Crystal, Symmetry, Theory, Net magnetic moment [μB/atom]
MoBr3, R-3, DFT-r2SCAN, 0.00
NiPtZr₄, "I422, tetragonal", DFT-r2SCAN, 0.00